First-principles data

[DD-PBE0 on HSE06 geometries] beta-trisilicon tetranitride, phosphorus substitutional on silicon, charge -2, spin 1/2, about C1 symmetry, nucleus: Si with 4 N at 1.72 to 1.74 Å, 5.18 Å from the atom with the most spin (remark: this charge is never the stable one): net spin on the atom (in its Voronoi cell) = 0.001 electrons
[HSE06 hybrid DFT] α-quartz silicon(IV) oxide (No. 154), iron substitutional on silicon, charge -1, spin 5/2, about C2 symmetry, nucleus: Si with 4 O at 1.58 to 1.63 Å, 3.14 Å from the atom with the most spin, mean of 2 alike: net spin on the atom (in its Voronoi cell) = 0.014 electrons, net s spin on the atom (in its PAW sphere) = 0.003 electrons, net p spin on the atom (in its PAW sphere) = 0.006 electrons, net d spin on the atom (in its PAW sphere) = 0.005 electrons